With PBE, we obtain for the (100) monoclinic Na4ZrCO6 surface in C2 (9.3 Å thin film) an IP of 4.34 eV. With PBE+D3(BJ), we obtain for a 2D sheet of rhombohedral bismuth(III) telluride (Bi2Te3) in R-3m (1 ML) an IP of 5.36 eV. Experimentally, Bi2Te3 (R-3m) has an ionisation energy of 5.3 eV (photoemission threshold). Calculations on a 2D sheet of trigonal BiSbI6 in P312 (2 monolayers) with HSE06@PBE yield an IP of 6.53 eV. Calculations on a 2D sheet of hexagonal InGaTe2 in P63mc (1 ML) with HSE03 (remark: doubtful) yield an IP of 5.62 eV. With PBE, we obtain for the (11-20) trigonal GaAlNAs surface in P3m1 (3.6 Å thin film) an IP of 5.36 eV. With PBE, we obtain for a 2D sheet of 1T-platinum(IV) selenide (1 ML) an IP of 5.65 eV. Calculations on the (11-20) trigonal InGaN2 surface in P3m1 (5.0 Å thin film) with PBEsol yield an IP of 5.34 eV. Calculations on a 2D sheet of orthorhombic antimony(III) sulfide (Sb2S3) in Pnma (1 ML) with HSE06@PBE yield an IP of 5.72 eV.